According to r2SCAN meta-GGA, interstitial He in HfZrN2 (R-3m) has a binding energy for single-He insertion of -3.90 eV, a volume occupied by a single inserted He atom of 5.4 Å³ and a difference in total cell magnetic moment (with minus without one interstitial He atom) of 0.00 μ_B.
According to r2SCAN meta-GGA, a He interstitial defect (He_i) in Co9Ge4B2 (I-42m) has a binding energy for single-He insertion of -2.74 eV, a volume occupied by a single inserted He atom of 5.3 Å³ and a difference in total cell magnetic moment (with minus without one interstitial He atom) of 0.26 μ_B.
At the r2SCAN meta-GGA level, a He interstitial defect (He_i) in Sc5Ni4Si6 (Immm) shows a binding energy for single-He insertion of -1.75 eV, a volume occupied by a single inserted He atom of 4.5 Å³ and a difference in total cell magnetic moment (with minus without one interstitial He atom) of 0.00 μ_B.
According to r2SCAN meta-GGA, interstitial He in Hf3N (R-3c) (remark: in a cell of 16 atoms) has a binding energy for single-He insertion of -2.76 eV and a volume occupied by a single inserted He atom of 5.0 Å³.
According to r2SCAN meta-GGA, a He interstitial defect (He_i) in NaCl-type scandium monocarbide (remark: in a cell of 16 atoms) has a binding energy for single-He insertion of -2.76 eV and a volume occupied by a single inserted He atom of 3.8 Å³.
At the r2SCAN meta-GGA level, a He interstitial defect (He_i) in HfZr4N (C2/c) (remark: in a cell of 12 atoms) shows a binding energy for single-He insertion of -2.32 eV and a volume occupied by a single inserted He atom of 6.7 Å³.
According to r2SCAN meta-GGA, a He interstitial defect (He_i) in diniobium carbide (Nb2C) (P-3m1) has a binding energy for single-He insertion of -3.27 eV, a volume occupied by a single inserted He atom of 4.5 Å³ and a difference in total cell magnetic moment (with minus without one interstitial He atom) of 0.00 μ_B.
According to r2SCAN meta-GGA, a He interstitial defect (He_i) in Gd2OsAg (P4/mmm) has a binding energy for single-He insertion of -1.68 eV, a volume occupied by a single inserted He atom of 11.4 Å³ and a difference in total cell magnetic moment (with minus without one interstitial He atom) of -0.40 μ_B.
According to DFT (PBEsol), a He interstitial defect (He_i) in CaRh4Ge6 (I-42m) has a binding energy for single-He insertion of -1.35 eV, a volume occupied by a single inserted He atom of 3.6 Å³ and a difference in total cell magnetic moment (with minus without one interstitial He atom) of 0.00 μ_B.
At the r2SCAN meta-GGA level, interstitial He in La8Ge5Bi (I-4) shows a binding energy for single-He insertion of -0.95 eV, a volume occupied by a single inserted He atom of 5.3 Å³ and a difference in total cell magnetic moment (with minus without one interstitial He atom) of 0.88 μ_B.
According to r²SCAN+rVV10, a He interstitial defect (He_i) in Nd3SbTe2 (Immm) (remark: 4f moments left out) has a binding energy for single-He insertion of -1.37 eV, a volume occupied by a single inserted He atom of 8.3 Å³ and a difference in total cell magnetic moment (with minus without one interstitial He atom) of 0.00 μ_B.
At the r2SCAN meta-GGA level, interstitial He in ZrTi4N6 (Cmcm) shows a binding energy for single-He insertion of -3.46 eV, a volume occupied by a single inserted He atom of 5.5 Å³ and a difference in total cell magnetic moment (with minus without one interstitial He atom) of 0.00 μ_B.